Simulation summary

When a (100)-oriented surface of tetragonal Zn7Al intermetallic (I4/mmm, tetragonal) (3.9 Å film) is calculated with GGA-PBEsol, the surface energy is 1.07 J/m².